Simulation summary

We ran DFT (r2SCAN) on heavily doped InP (F-43m) with 3.12% substitution of In by Sn ([Sn] = 6.1×10²⁰ cm⁻³) (periodic dopant array, charge state q = 0, cell fixed to the undoped r2SCAN+rVV10 lattice, no SOC) (remark: not checked against measurements; one dopant per cell can't show mixed charge states) and found that its number of free electrons donated by each dopant atom is 1.
When Mo in place of one Ir atom 0.7 Å below the stepped Ir(211) surface is calculated with BEEF-vdW on rescaled rev-vdW-DF2 geometries (remark: the same calculation in rev-vdW-DF2 missed its lab check on pure metals), the substitution energy of Mo for Ir relative to bulk Mo and bulk Ir is -0.87 eV and the solute segregation energy (zero at the corresponding site 4.6 Å deep, negative where this site is more stable) is 0.19 eV.
When calcium- and hafnium-codoped wurtzite AlN, with 16.7% and 16.7% of cation sites occupied, respectively ((0001) film, -1% epitaxial strain, one Al32Ca8Hf8N48 SQS supercell) is calculated with DFT (PBEsol) (remark: not checked against measurements), the longitudinal wave velocity along the c axis at constant electric displacement is 7.25 km s⁻¹.
When the reaction cyclo[CCHCHCHCHCH]* → cyclo[CCCHCHCHCH]* + H* on Mo/N-terminated β-Mo2N(001) is calculated with rev-vdW-DF2 (remark: this method missed its lab check), the E_a from the adsorbed reactant is 0.42 eV.
We ran transition-state theory on HSE06//r2SCAN+rVV10 with r2SCAN+rVV10's prefactor on a single hydrogen adatom on the clean (100) surface of silicon with a p(2×2) buckled-dimer reconstruction (remark: the same calculation in r2SCAN+rVV10 missed its lab check on barriers) and found that its hopping rate per path in the easiest direction at 25 °C is 2e-18 s⁻¹, its hopping rate per path in the easiest direction at 100 °C is 3.2e-12 s⁻¹, its hopping rate per path in the easiest direction at 250 °C is 3.9e-05 s⁻¹ and its hopping rate per path in the easiest direction at 400 °C is 0.34 s⁻¹.
We ran DFT (r2SCAN) on the Σ9 (110) twist grain boundary in bcc Ta (remark: this method missed its lab check; may include another fault beside the boundary) and found that its grain boundary energy is 0.565 J/m² and its V_xs/A is 0.06 angstrom.
When the gas-phase ion-pair formation e⁻ + EtOH → CH3CHOH⁺ + H⁻ + e⁻ (parent molecule: ethanol) is calculated with ωB97M-V//ωB97X-D3(BJ) (remark: not checked against measurements), the 0 K thermochemical threshold energy is 9.83 eV.
We ran r2SCAN+rVV10 on wurtzite Al0.83Sc0.17N alloyed with Y at 2.08% of the cation sites (zero stress, one Al39Sc8YN48 SQS supercell, coherent switching path through the planar layered-hexagonal structure) (remark: not checked against measurements) and found that its transition-state energy for polarization switching, relative to the initial polar state is 151.8 meV per formula unit and its ΔE(reversed − initial), same dopant site occupancy is 1.5 meV per formula unit.
We ran RPBE + harmonic transition-state theory on nitrogen diffusing interstitially in cubic nickel (Fm-3m, cubic) (FM) (remark: this method missed its lab check on diffusivities) and found that its log10 of the diffusion coefficient in m²/s at 100 °C is -23.1, its log10 of the diffusion coefficient in m²/s at 400 °C is -15.6, its log10 of the diffusion coefficient in m²/s at 800 °C is -12.1, its diffusion E_a (local Arrhenius slope, 400 °C) is 1.25 eV and its base-10 logarithm of the Arrhenius prefactor for diffusion in m²/s at 400 °C is -6.2.
We ran ωB97M-V//ωB97X-D3(BJ) on CoCl⁻ formation through loss of neutral CO in DEA to gaseous CoCl(CO) (remark: not checked against measurements) and found that its 0 K thermochemical threshold energy is 0.21 eV.
When the reaction PCl3 → PCl2* + Cl* (opening one of the surface's Si-Ge bonds) on Si0.5Ge0.5(100)-(2×1), with one H on each dimer atom (1.22 nm² cell) is calculated with HSE06-D3(BJ)//r2SCAN+rVV10 (remark: not checked against measurements; one random arrangement of the alloy), the ΔE_r for forming the adsorbed products from the non-interacting reactants, with the surface annealed is -1.14 eV.
We ran DFT (r2SCAN) on Sc on C's site in C (Fd-3m) and found that its number of unpaired electrons in the +2 charge state is 1, its number of unpaired electrons in the +1 charge state is 0.0, its number of unpaired electrons in the 0 charge state is 1, its number of unpaired electrons in the -1 charge state is 0.0, its μ_Sc in the PAW sphere at defect charge state q = +2 is 0.25 μB and its μ_Sc in the PAW sphere at defect charge state q = 0 is 0.25 μB.
When the gas-phase dissociation CH2(SiMe3)2 → (CH3)2SiCH2Si(CH3)3 + CH3 (parent molecule: bis(trimethylsilyl)methane) is calculated with r2SCAN-D4//ωB97X-D3(BJ) (remark: not checked against measurements), the bond dissociation energy D_0 is 3.59 eV.
When the initial uptake of Mo(CO)6 with no inhibitor on bare Mo(110) versus amorphous SiO2 with 4.1 Si-CH3 per nm² (10 Pa precursor partial pressure) is calculated with transition-state theory on rev-vdW-DF2//r2SCAN+rVV10 (no better than guessing on published processes) (remark: this method missed its lab check on sticking probabilities; first steps on ideal surfaces, not a film's selectivity; one patch of a glass that a learned potential made; the slab may have a lower form; this approach missed its lab check on selectivity; uptake on Mo(110) may be too high), the log10 of the uptake rate on Mo(110) over that on methylated SiO2 (150 °C) is 14.8, the log10 of the uptake rate on Mo(110) over that on methylated SiO2 (250 °C) is 12.6 and the log10 of the uptake rate on Mo(110) over that on methylated SiO2 (350 °C) is 11.0.
We ran transition-state theory on rev-vdW-DF2//r2SCAN+rVV10 on the reaction O-H* + HfCl4 → O-HfCl3* + HCl at a full inhibitor layer of 2,2,6,6-tetramethyl-3,5-heptanedione (enol) (bound by Hthd + OH* → C11H19O2* + H2O; 1.4 per nm²), less one molecule per cell, on amorphous SiO2 with 4.1 OH per nm² (1.45 nm² cell, gas at 10 Pa) (remark: not checked against measurements; one patch of a glass that a learned potential made; the slab has a lower form; with estimated vibrations) and found that its log10 of net reaction events per site per second at 150 °C, disregarding competing reactions is 4.2, its log10 of net reaction events per site per second at 250 °C, disregarding competing reactions is 4.1 and its log10 of net reaction events per site per second at 350 °C, disregarding competing reactions is 4.1.
When the reaction PH3(g) → PH2* + H* (dissociative adsorption) at the two atoms of one dimer (bare Ge and bare Ge) on bare Ge(001)-(2×1) surface, biaxial strain +1.5% (2.64 nm² supercell) is calculated with transition-state theory on RPBE//r2SCAN+rVV10 (remark: r2SCAN+rVV10 missed its lab check on barriers), the lg(r/s⁻¹) per free surface site, gas → TS, 1 Torr, 300 °C is -1.8, the lg(r/s⁻¹) per free surface site, gas → TS, 1 Torr, 400 °C is -1.2, the lg(r/s⁻¹) per free surface site, gas → TS, 1 Torr, 500 °C is -0.8, the lg(k/s⁻¹), adsorbed state → TS, at 300 °C is 5.7, the lg(k/s⁻¹), adsorbed state → TS, at 400 °C is 6.7 and the lg(k/s⁻¹), adsorbed state → TS, at 500 °C is 7.4.
When a free pair of neutral boron and gold atoms (stationary Au atom bombarded by B at the stated lab energy, classical treatment, repulsive wall only, lowest state found) is calculated with scalar-relativistic r2SCAN (remark: not checked against measurements), the −(1/N)(dE/dx)_n at E = 105 eV is 27.0 eV Å², the −(1/N)(dE/dx)_n at E = 316 eV is 48.8 eV Å², the −(1/N)(dE/dx)_n at E = 1055 eV is 78.7 eV Å² and the −(1/N)(dE/dx)_n at E = 3165 eV is 107 eV Å².
We ran r2SCAN+rVV10//rev-vdW-DF2 on the reaction SiBr3Cl* → SiBr2Cl* + Br* on Si-terminated TaSi2(10-12) (remark: the same calculation in rev-vdW-DF2 missed its lab check) and found that its E_a from the adsorbed reactant is 0.42 eV and its transition-state energy referenced to the vapour-phase reactant is -0.10 eV.
We ran PBEsol (partly with r2SCAN force constants) + T-matrix and Boltzmann transport on a zinc interstitial in wurtzite aluminium nitride (P63mc, hexagonal) (+2 charge state, 1 × 10²⁰ defects per cm³, excluding scattering by free carriers, isotropic average) (remark: the same calculation in r2SCAN missed its lab check on dopants that give free carriers; the defect's scattering is probably a little low) and found that its relative reduction in κ_ph (300 K) is 65 % and its 300 K thermal resistivity rise due to defects is 6.0 m K/kW.
We ran r2SCAN+rVV10 on a shorted capacitor of polar (Pca21) Hf0.5Zr0.5O2 (001) between W(110) electrodes (6 cation planes thick, ordered alloy, bcc W strained to fit the film, abrupt single-domain model, polarization counted from cubic fluorite) (remark: not checked against measurements; the film is so thin that its interfaces distort its middle) and found that its normal component of the zero-field polarization for the geometry of the film's central layers, measured from centrosymmetric cubic fluorite is 59.2 μC/cm², its electric flux density at the center of the film is 60.1 μC/cm² and its ε_zz at the film center (relative to bulk at the same in-plane lattice) is -0.5 %.
We ran DFT (r2SCAN) on an H atom (of a hydroxyl; nearest O at 0.969 and 2.13 Å; its O has Ga at 1.86 Å (which has 4 O), Zn at 2.02 Å (5 O)) at interstitial H (charge +1; as a hydroxyl; nearest metals Ga at 2.3 Å, Zn at 2.5 Å, Ga at 2.5 Å, Ga at 2.5 Å and Zn at 2.8 Å) in non-crystalline In–Ga–Zn oxide with [In]:[Ga]:[Zn] = 1:4:1 (remark: such values missed their lab check, which had only other elements; a learned potential made the glass) and found that its nuclear quadrupole coupling constant C_Q of ²H is 0.286 MHz and its quadrupolar asymmetry is 0.06.
We ran rev-vdW-DF2//r2SCAN+rVV10 on the reaction Sn* + 4 F* + 2 HCl(g) → Sn vacancy + SnF2Cl2(g) + 2 HF(g) at a top Sn atom (originally bonded to 6 F) on (001)-oriented SnF4 surface (1.65 nm² supercell) (remark: r2SCAN+rVV10 missed its lab check on which materials etch) and found that its ΔE_overall per atom removed is 2.48 eV.
We ran r2SCAN + defect scattering theory on an aluminum antisite on the zirconium site in cubic zirconium trialuminide (Pm-3m, cubic) (remark: not checked against measurements) and found that its residual resistivity per atomic percent in the dilute limit is 13.4 μΩ cm per at.%.
We ran hybrid DFT (HSE06) on a Si-site vacancy near SiO2 on Si(001), model #3 (site with 4 bonded Si neighbours, 2.0 Å into Si from interface 2) (remark: one site in one model; a nearby site is lower; a lower state of another sort isn't counted; the defect moves or rebonds away from this site; includes a wider rearrangement of the stack; not converged with the cell's size; this method missed its lab check) and found that its effective correlation energy U_eff at charge state +1 is -1.19 eV.